First-principles data

Q: What does r2SCAN+SOC give for a (100) slab of BaMg₂AgZn in I4mm (6.8 Å film)?
A: The WF is 3.08 eV.

Q: What does HSE06 hybrid DFT give for a (11-20)-oriented film of YHfP₂ (about 8 Å thick (on the ordered crystal's own axes), with Lu for the outermost Y)?
A: The theoretical E_gap is 0.00 eV.

Q: What does vdW-DF3-opt1 give for a (010) slab of TaW₂Mo in Imm2 (4.5 Å film)?
A: The mean density of states in a window of roughly ±0.2 eV centred on E_F is 1.250 states/eV per atom.

Q: What does optB86b-vdW give for a (010) slab of Fe₂HfSi₂ in Pbcm (13.9 Å film)?
A: The WF is 4.35 eV.

Task: estimate the r2SCAN meta-GGA result for a (100) slab of CoAgAl₂ in I-4m2 (7.3 Å film).
Answer: mean NN distance 2.406 Å, film thickness (nucleus to nucleus) 6.570 Å and minimum atomic pair distance r_min 2.314 Å

Q: What does DFT (PBEsol) give for Ge substituting for In (next to 3 Cu, 6 In and 2 Ni) in NiCuIn3 in P3m1 (1 in 18)?
A: The energy of substitution is 0.38 eV.

Task: estimate the MACE-MPA-0+D3(BJ) (machine-learned potential) result for a (100) slab of CdSeO₄ (cadmium selenate) in Pmn2₁ (9.9 Å film).
Answer: surface formation energy 0.56 J/m2

Q: What does HSE06+D3 give for a two-dimensional structure of TiSn₃S₈ in P2/m (2 layers)?
A: The conduction band minimum below the vacuum level is 5.72 eV.

Task: estimate the r2SCAN meta-GGA result for the point defect W_{Zr} in Zr₃O in R-3c (4.17% W).
Answer: a-axis lattice constant 5.645 Å, unit cell dimension c 15.50 Å, ⟨d_NN⟩ (dopant site, 2-fold coordination) 2.181 Å and ΔV_atom/V_atom -1.389 %

Q: What does SCAN+rVV10 give for a (101) slab of RuNi₄Al₅ in P4/m (10.7 Å film) (remark: doubtful: it includes the strain energy of another functional's geometry)?
A: The surface formation energy is 2.72 J/m2.

Task: estimate the HSE06 hybrid DFT result for the point defect Cd_{Sc} in orthorhombic perovskite yttrium scandate (1 in 8).
Answer: theoretical largest spacing between adjacent energy levels near the Fermi level 4.859 eV, theoretical HOMO-LUMO energy gap ΔE_HL 0.494 eV, total magnetic moment per cell 1 μB and largest local magnetic moment (spin contribution) 0.258 μB
Measurements on YScO3 (phase not stated) find a band gap of 5.8 eV (film, co-sputtered on Ge).

Q: What does MS-B86bl give for the neutral point defect Al_{Sb} in GaAl₂As₂Sb in Imm2 (30-atom cell, from the pure elements) (remark: doubtful: it includes the strain energy of another functional's geometry)?
A: The formation energy E_f is 2.25 eV.

Task: estimate the HSE06 hybrid DFT result for ordered Hf₃Co₂Si₁.₅Ge₁.₅ in Amm2.
Answer: mean density of states in a window of roughly ±0.4 eV centred on E_F 0.463 states/eV per atom and enthalpy of mixing ΔH_mix from the Cmcm end members Hf₃Co₂Si₃ and Hf₃Co₂Ge₃ 14.49 meV/atom

Q: What does HISS give for BaCaCuAl in R3m?
A: The mean density of states in a window of roughly ±0.4 eV centred on E_F is 0.719 states/eV per atom.

Task: estimate the r2SCAN meta-GGA result for Y₃Pd₄Ga₄ in C2/m.
Answer: mean density of states in a window of roughly ±0.4 eV centred on E_F 0.518 states/eV per atom

Q: What does r2SCAN meta-GGA give for the point defect Bi_{Ni} in HfNi₂Si₂ in I4/mmm (1 in 10)?
A: The energy of substitution is 6.10 eV.